Mo(110)-(2×1)-O (θ = 1/2, 3-fold hollow sites), surface Mo atom (bonded to O and 10 Mo, and to O of the adsorbate; 1.1 Å below the adsorbate-free surface's top heavy atom) beside intact adsorbed acetylacetone (enol), at a coverage of 0.89/nm²
functional: RPBE ΔSCF on r²SCAN+rVV10 geometries
remark: its lab check passed, but had no case like this; at best metastable, as a reacted form is lower
core-level Mo 3d5/2 binding energy (from the Fermi level, calibrated to one measured line): 228.20 eV
core-level Mo 3d5/2 binding-energy shift (relative to the substrate's own line): 0.30 eV